Relaxed structures from a DFT study of In on Ga's site at the Ga core of the Lomer edge dislocation in GaP (F-43m)

They can include metastable forms and reference structures, such as a clean host or a free molecule. Learned potentials proposed many of the starting structures, and made any amorphous part.

The defect in the dipole's cell (Ga279InP280), relaxed in r2SCAN:
560
Lattice="19.1433 -19.3605 -1.9294 19.1434 19.3605 1.9258 0 0 15.4207" pbc="T T T"
Ga 19.168 -17.301 -0.002
P 17.365 -15.868 -0.002
P 21.183 -15.921 -0.002
Ga 19.657 -11.773 -0.002
Ga 23.493 -11.805 -0.002
Ga 15.909 -11.669 -0.002
Ga 12.146 -11.505 -0.002
P 25.492 -10.458 -0.003
P 21.593 -10.389 -0.002
P 10.207 -10.253 -0.002
P 14.078 -10.259 -0.002
P 17.822 -10.338 -0.002
Ga 8.289 -6.422 0.004
Ga 12.118 -6.413 0
Ga 15.881 -6.32 0.005
Ga 19.595 -6.223 -0.002
Ga 23.451 -6.21 -0.002
Ga 27.379 -6.128 -0.003
Ga 31.322 -6.127 -0.003
P 10.198 -5.168 0.005
P 6.45 -5.034 0.008
P 13.966 -5.038 0.01
P 17.661 -4.842 -0.001
P 21.472 -4.828 -0.002
P 25.356 -4.771 -0.003
P 33.345 -4.771 -0.003
P 29.35 -4.657 -0.003
Ga 8.996 -1.188 0.003
Ga 11.419 -1.194 0.032
Ga 5.319 -0.793 0
Ga 15.092 -0.789 -0.002
Ga 1.465 -0.715 0
Ga 18.948 -0.715 -0.002
Ga 22.833 -0.67 -0.002
Ga 35.868 -0.67 -0.003
Ga 26.783 -0.576 -0.003
Ga 31.919 -0.575 -0.003
P 18.786 -18.647 1.926
Ga 21.397 -14.554 1.925
Ga 17.583 -14.508 1.925
P 23.406 -13.203 1.925
P 19.544 -13.141 1.925
P 15.837 -12.994 1.926
Ga 10.207 -8.965 1.928
Ga 14.069 -8.968 1.927
Ga 17.829 -9.002 1.928
Ga 21.599 -8.999 1.925
Ga 25.485 -9.026 1.925
P 8.269 -7.711 1.93
P 12.141 -7.705 1.927
P 15.953 -7.633 1.93
P 19.692 -7.592 1.926
P 23.532 -7.614 1.925
P 27.418 -7.564 1.925
Ga 10.204 -3.884 1.929
Ga 6.574 -3.717 1.929
Ga 13.841 -3.718 1.928
Ga 17.466 -3.483 1.925
Ga 21.286 -3.453 1.925
Ga 25.224 -3.373 1.925
Ga 33.477 -3.372 1.925
Ga 29.35 -3.225 1.925
P 8.448 -2.43 1.928
P 11.963 -2.434 1.946
P 4.916 -2.13 1.928
P 15.497 -2.128 1.926
P 19.286 -2.065 1.926
P 23.145 -2.033 1.925
P 35.555 -2.032 1.924
P 27.153 -1.928 1.925
P 31.548 -1.927 1.925
Ga 7.859 1.833 1.927
Ga 12.561 1.835 1.926
Ga 3.885 2.012 1.928
Ga 16.532 2.015 1.926
Ga 20.391 2.059 1.926
Ga 24.176 2.118 1.925
Ga 34.527 2.12 1.924
Ga 27.702 2.575 1.925
Ga 31.002 2.576 1.925
P 10.209 2.985 1.926
P 5.989 3.33 1.927
P 14.43 3.335 1.927
P 18.377 3.442 1.926
P 22.195 3.492 1.926
P 25.759 3.771 1.925
P 32.944 3.772 1.924
P 29.351 4.122 1.925
Ga 8.269 7.414 1.927
Ga 12.147 7.417 1.928
Ga 16.071 7.564 1.931
Ga 19.904 7.59 1.926
Ga 23.65 7.691 1.925
Ga 27.413 7.855 1.925
P 10.207 8.883 1.927
P 14.067 8.906 1.927
P 17.97 8.978 1.929
P 21.738 9.024 1.926
P 25.481 9.1 1.924
Ga 23.678 13.045 1.929
Ga 19.962 13.139 1.926
Ga 16.107 13.152 1.927
P 18.086 14.533 1.927
P 21.896 14.519 1.927
Ga 19.168 -17.301 3.853
P 17.365 -15.868 3.853
P 21.183 -15.921 3.853
Ga 19.659 -11.776 3.853
Ga 23.493 -11.806 3.852
Ga 15.909 -11.67 3.853
Ga 12.147 -11.507 3.854
P 25.493 -10.458 3.852
P 21.594 -10.389 3.852
P 10.208 -10.256 3.854
P 14.078 -10.262 3.854
P 17.824 -10.342 3.853
Ga 8.292 -6.418 3.855
Ga 12.12 -6.414 3.854
Ga 15.875 -6.313 3.853
Ga 19.594 -6.222 3.853
Ga 23.451 -6.21 3.853
Ga 27.379 -6.127 3.853
Ga 31.322 -6.127 3.852
P 10.204 -5.165 3.855
P 6.457 -5.026 3.855
P 13.958 -5.028 3.854
P 17.659 -4.841 3.853
P 21.47 -4.828 3.853
P 25.356 -4.771 3.852
P 33.346 -4.77 3.852
P 29.351 -4.657 3.852
Ga 8.995 -1.19 3.855
Ga 11.417 -1.186 3.854
Ga 5.323 -0.791 3.855
Ga 15.09 -0.79 3.853
Ga 1.468 -0.714 3.855
Ga 18.946 -0.714 3.853
Ga 22.831 -0.67 3.853
Ga 35.87 -0.669 3.852
Ga 26.783 -0.575 3.853
Ga 31.919 -0.575 3.852
P 7.424 0.515 3.855
P 12.99 0.517 3.853
P 3.518 0.665 3.855
P 16.896 0.667 3.853
P 20.771 0.713 3.853
P 24.658 0.785 3.853
P 34.044 0.786 3.852
P 28.232 1.294 3.852
P 30.472 1.295 3.852
Ga 10.209 4.451 3.854
Ga 6.151 4.713 3.854
Ga 14.267 4.717 3.853
Ga 18.163 4.809 3.853
Ga 21.976 4.852 3.853
Ga 25.66 5.093 3.852
Ga 33.043 5.094 3.852
Ga 29.351 5.368 3.852
P 8.248 5.969 3.854
P 12.169 5.971 3.854
P 16.155 6.163 3.854
P 20.017 6.221 3.853
P 23.722 6.365 3.852
P 27.418 6.572 3.852
P 31.284 6.573 3.851
Ga 10.207 10.327 3.854
Ga 14.074 10.337 3.854
Ga 17.962 10.367 3.854
Ga 21.732 10.362 3.855
Ga 25.486 10.389 3.854
P 16.027 11.749 3.854
P 23.607 11.731 3.856
P 12.14 11.798 3.854
P 19.868 11.773 3.854
Ga 18.271 15.909 3.854
Ga 22.091 15.877 3.854
P 20.271 17.296 3.854
P 18.785 -18.647 5.781
Ga 21.396 -14.553 5.78
Ga 17.582 -14.507 5.781
P 23.405 -13.201 5.779
P 19.543 -13.141 5.781
P 15.836 -12.994 5.782
Ga 10.207 -8.965 5.781
Ga 14.069 -8.968 5.781
Ga 17.829 -9.002 5.779
Ga 21.6 -9 5.78
Ga 25.485 -9.027 5.78
P 8.269 -7.711 5.779
P 12.142 -7.705 5.782
P 15.954 -7.633 5.777
P 19.692 -7.592 5.78
P 23.532 -7.614 5.78
P 27.418 -7.565 5.78
Ga 10.204 -3.883 5.78
Ga 6.574 -3.717 5.781
Ga 13.841 -3.718 5.78
Ga 17.466 -3.484 5.781
Ga 21.286 -3.453 5.78
Ga 25.224 -3.373 5.78
Ga 33.478 -3.372 5.78
Ga 29.35 -3.225 5.78
P 8.448 -2.43 5.781
P 11.964 -2.434 5.761
P 4.916 -2.129 5.782
P 15.498 -2.128 5.781
P 19.286 -2.065 5.781
P 23.145 -2.033 5.78
P 35.555 -2.032 5.779
P 27.153 -1.928 5.78
P 31.549 -1.927 5.78
Ga 7.859 1.832 5.782
Ga 12.562 1.835 5.781
Ga 3.885 2.012 5.782
Ga 16.532 2.014 5.781
Ga 20.391 2.059 5.781
Ga 24.176 2.119 5.78
Ga 34.527 2.12 5.779
Ga 27.702 2.575 5.78
Ga 31.001 2.576 5.78
P 10.209 2.985 5.782
P 5.989 3.33 5.782
P 14.43 3.335 5.78
P 18.377 3.442 5.781
P 22.195 3.492 5.781
P 25.759 3.771 5.78
P 32.944 3.772 5.78
P 29.351 4.122 5.78
Ga 8.269 7.414 5.782
Ga 12.147 7.417 5.78
Ga 16.07 7.563 5.777
Ga 19.902 7.588 5.78
Ga 23.648 7.688 5.78
Ga 27.412 7.853 5.78
P 10.208 8.882 5.781
P 14.067 8.905 5.781
P 17.969 8.977 5.779
P 21.737 9.022 5.78
P 25.478 9.095 5.78
Ga 23.684 13.049 5.781
Ga 19.965 13.14 5.782
Ga 16.108 13.153 5.782
P 18.088 14.534 5.781
P 21.899 14.52 5.781
Ga 19.164 -17.302 7.709
P 17.362 -15.867 7.708
P 21.179 -15.919 7.708
Ga 19.657 -11.773 7.708
Ga 23.493 -11.806 7.708
Ga 15.908 -11.669 7.709
Ga 12.146 -11.505 7.71
P 25.492 -10.458 7.708
P 21.593 -10.389 7.708
P 10.207 -10.253 7.71
P 14.078 -10.259 7.709
P 17.822 -10.338 7.709
Ga 8.289 -6.422 7.705
Ga 12.118 -6.412 7.708
Ga 15.881 -6.32 7.702
Ga 19.596 -6.223 7.708
Ga 23.452 -6.21 7.707
Ga 27.379 -6.128 7.707
Ga 31.322 -6.127 7.707
P 10.198 -5.168 7.704
P 6.451 -5.034 7.702
P 13.967 -5.038 7.698
P 17.661 -4.842 7.707
P 21.472 -4.828 7.708
P 25.356 -4.772 7.707
P 33.345 -4.771 7.707
P 29.351 -4.657 7.707
Ga 8.999 -1.188 7.706
Ga 11.422 -1.195 7.676
Ga 5.32 -0.793 7.709
Ga 15.092 -0.79 7.708
Ga 1.465 -0.715 7.71
Ga 18.948 -0.715 7.708
Ga 22.833 -0.67 7.708
Ga 35.868 -0.67 7.707
Ga 26.783 -0.575 7.708
Ga 31.919 -0.575 7.707
P 7.423 0.513 7.708
P 12.99 0.515 7.707
P 3.516 0.665 7.71
P 16.898 0.667 7.708
P 20.773 0.713 7.708
P 24.659 0.785 7.708
P 34.043 0.786 7.707
P 28.232 1.295 7.707
P 30.472 1.296 7.708
Ga 10.209 4.45 7.71
Ga 6.149 4.716 7.708
Ga 14.276 4.734 7.698
Ga 18.166 4.81 7.707
Ga 21.977 4.852 7.708
Ga 25.66 5.093 7.708
Ga 33.042 5.094 7.707
Ga 29.351 5.368 7.708
P 8.248 5.969 7.709
P 12.17 5.972 7.707
P 16.163 6.171 7.703
P 20.019 6.222 7.708
P 23.723 6.365 7.709
P 27.418 6.572 7.708
P 31.284 6.573 7.708
Ga 10.208 10.326 7.709
Ga 14.074 10.336 7.709
Ga 17.96 10.363 7.708
Ga 21.731 10.362 7.707
Ga 25.486 10.389 7.707
P 16.027 11.748 7.709
P 23.607 11.731 7.706
P 12.141 11.797 7.709
P 19.867 11.77 7.708
Ga 18.271 15.909 7.709
Ga 22.091 15.877 7.709
P 20.271 17.296 7.708
P 18.773 -18.646 9.636
Ga 21.395 -14.553 9.636
Ga 17.582 -14.507 9.636
P 23.405 -13.202 9.635
P 19.542 -13.14 9.636
P 15.836 -12.993 9.637
Ga 10.207 -8.961 9.637
Ga 14.068 -8.965 9.636
Ga 17.825 -8.998 9.637
Ga 21.599 -8.999 9.635
Ga 25.485 -9.027 9.635
P 8.272 -7.702 9.639
P 12.141 -7.701 9.637
P 15.95 -7.626 9.636
P 19.692 -7.591 9.636
P 23.532 -7.614 9.635
P 27.418 -7.565 9.635
Ga 10.206 -3.884 9.629
Ga 6.56 -3.728 9.628
Ga 13.855 -3.732 9.622
Ga 17.472 -3.484 9.635
Ga 21.29 -3.453 9.635
Ga 25.225 -3.373 9.635
Ga 33.476 -3.373 9.635
Ga 29.351 -3.225 9.635
P 11.98 -2.466 9.554
P 8.433 -2.445 9.62
P 4.907 -2.133 9.634
P 15.503 -2.131 9.633
P 19.291 -2.065 9.635
P 23.148 -2.033 9.635
P 35.552 -2.033 9.634
P 27.154 -1.928 9.635
P 31.547 -1.928 9.635
Ga 7.846 1.831 9.633
Ga 12.585 1.866 9.616
Ga 3.878 2.012 9.637
Ga 16.539 2.016 9.634
Ga 20.395 2.059 9.636
Ga 24.178 2.118 9.636
Ga 34.525 2.119 9.635
Ga 27.702 2.575 9.635
Ga 31.001 2.576 9.635
P 10.212 2.984 9.639
P 5.982 3.334 9.635
P 14.448 3.359 9.62
P 18.382 3.444 9.635
P 22.197 3.493 9.636
P 25.76 3.772 9.635
P 32.943 3.773 9.635
P 29.351 4.122 9.636
Ga 8.269 7.414 9.637
Ga 12.149 7.416 9.636
Ga 16.069 7.559 9.636
Ga 19.904 7.589 9.636
Ga 23.65 7.691 9.636
Ga 27.413 7.855 9.636
P 10.208 8.881 9.637
P 14.068 8.905 9.636
P 17.968 8.975 9.636
P 21.738 9.024 9.636
P 25.48 9.1 9.637
Ga 23.678 13.045 9.632
Ga 19.962 13.138 9.636
Ga 16.107 13.152 9.636
P 18.086 14.533 9.636
P 21.895 14.518 9.635
Ga 19.164 -17.302 11.564
P 17.362 -15.867 11.564
P 21.179 -15.919 11.564
Ga 19.657 -11.773 11.564
Ga 23.493 -11.806 11.563
Ga 15.908 -11.668 11.564
Ga 12.146 -11.504 11.564
P 25.492 -10.458 11.563
P 21.593 -10.389 11.563
P 10.207 -10.252 11.565
P 14.078 -10.258 11.564
P 17.822 -10.338 11.564
Ga 8.296 -6.408 11.565
Ga 12.119 -6.41 11.564
Ga 15.873 -6.309 11.564
Ga 19.594 -6.222 11.563
Ga 23.451 -6.21 11.563
Ga 27.379 -6.128 11.563
Ga 31.322 -6.128 11.562
P 10.208 -5.152 11.565
P 6.454 -5.025 11.565
P 13.957 -5.022 11.564
P 17.66 -4.841 11.563
P 21.471 -4.828 11.563
P 25.356 -4.772 11.563
P 33.344 -4.771 11.563
P 29.351 -4.657 11.563
Ga 8.827 -1.206 11.566
In 11.356 -1.074 11.566
Ga 5.274 -0.795 11.565
Ga 15.131 -0.794 11.563
Ga 1.448 -0.716 11.565
Ga 18.963 -0.713 11.563
Ga 22.839 -0.67 11.563
Ga 35.862 -0.67 11.562
Ga 26.785 -0.576 11.563
Ga 31.917 -0.575 11.562
P 7.34 0.541 11.565
P 13.131 0.641 11.564
P 3.485 0.669 11.566
P 16.924 0.672 11.564
P 20.784 0.714 11.563
P 24.663 0.785 11.563
P 34.039 0.786 11.562
P 28.232 1.295 11.563
P 30.471 1.296 11.563
Ga 10.211 4.451 11.564
Ga 6.15 4.715 11.565
Ga 14.271 4.721 11.564
Ga 18.166 4.809 11.564
Ga 21.978 4.853 11.564
Ga 25.661 5.094 11.563
Ga 33.042 5.094 11.563
Ga 29.352 5.369 11.563
P 8.248 5.968 11.565
P 12.171 5.971 11.564
P 16.158 6.164 11.564
P 20.019 6.222 11.564
P 23.723 6.366 11.563
P 27.419 6.573 11.563
P 31.284 6.574 11.563
Ga 10.208 10.325 11.564
Ga 14.074 10.335 11.564
Ga 17.961 10.363 11.564
Ga 21.733 10.363 11.563
Ga 25.489 10.394 11.564
P 16.027 11.748 11.564
P 23.608 11.734 11.563
P 12.141 11.796 11.564
P 19.867 11.771 11.564
Ga 18.267 15.907 11.563
Ga 22.084 15.874 11.562
P 20.265 17.294 11.563
P 18.784 -18.648 13.492
Ga 21.395 -14.553 13.492
Ga 17.582 -14.507 13.491
P 23.404 -13.201 13.492
P 19.542 -13.14 13.491
P 15.836 -12.993 13.492
Ga 10.207 -8.961 13.492
Ga 14.068 -8.965 13.492
Ga 17.825 -8.998 13.491
Ga 21.599 -8.999 13.491
Ga 25.485 -9.027 13.49
P 8.272 -7.702 13.491
P 12.141 -7.701 13.492
P 15.95 -7.626 13.491
P 19.692 -7.591 13.491
P 23.532 -7.614 13.491
P 27.418 -7.565 13.49
Ga 10.203 -3.885 13.501
Ga 6.558 -3.729 13.503
Ga 13.856 -3.732 13.506
Ga 17.471 -3.484 13.492
Ga 21.289 -3.453 13.491
Ga 25.225 -3.373 13.49
Ga 33.476 -3.373 13.49
Ga 29.35 -3.225 13.49
P 8.431 -2.446 13.51
P 4.906 -2.133 13.496
P 15.502 -2.131 13.494
P 19.29 -2.065 13.491
P 23.148 -2.033 13.491
P 35.552 -2.033 13.49
P 27.154 -1.928 13.491
P 31.547 -1.928 13.49
Ga 7.845 1.831 13.497
Ga 12.586 1.868 13.511
Ga 3.877 2.012 13.494
Ga 16.539 2.017 13.493
Ga 20.395 2.059 13.491
Ga 24.178 2.118 13.491
Ga 34.525 2.119 13.489
Ga 27.702 2.575 13.49
Ga 31.001 2.576 13.49
P 10.213 2.984 13.49
P 5.982 3.334 13.495
P 14.449 3.36 13.509
P 18.382 3.444 13.493
P 22.198 3.493 13.492
P 25.76 3.772 13.491
P 32.943 3.773 13.49
P 29.351 4.122 13.49
Ga 8.269 7.414 13.492
Ga 12.149 7.416 13.493
Ga 16.069 7.559 13.492
Ga 19.904 7.589 13.492
Ga 23.65 7.691 13.491
Ga 27.413 7.856 13.491
P 10.208 8.881 13.492
P 14.068 8.905 13.492
P 17.968 8.975 13.492
P 21.738 9.024 13.491
P 25.48 9.1 13.491
Ga 23.683 13.049 13.491
Ga 19.963 13.139 13.491
Ga 16.107 13.152 13.492
P 18.086 14.533 13.492
P 21.896 14.519 13.491
P 11.979 -2.468 13.576
P 7.421 0.513 15.422
P 12.99 0.515 15.42
P 3.515 0.665 15.421
P 16.898 0.667 15.419
P 20.773 0.713 15.419
P 24.659 0.785 15.419
P 34.043 0.786 15.417
P 28.232 1.294 15.418
P 30.472 1.295 15.418
Ga 10.209 4.45 15.419
Ga 6.149 4.716 15.422
Ga 14.277 4.735 15.431
Ga 18.167 4.811 15.421
Ga 21.978 4.853 15.419
Ga 25.661 5.094 15.418
Ga 33.042 5.095 15.418
Ga 29.352 5.369 15.418
P 8.248 5.969 15.42
P 12.17 5.973 15.421
P 16.163 6.172 15.426
P 20.019 6.223 15.42
P 23.723 6.366 15.418
P 27.419 6.573 15.418
P 31.284 6.574 15.417
Ga 10.208 10.326 15.42
Ga 14.074 10.336 15.42
Ga 17.961 10.364 15.42
Ga 21.733 10.363 15.419
Ga 25.489 10.394 15.418
P 16.027 11.748 15.42
P 23.608 11.734 15.419
P 12.14 11.797 15.42
P 19.867 11.771 15.419
Ga 18.267 15.907 15.42
Ga 22.083 15.874 15.42
P 20.265 17.294 15.42
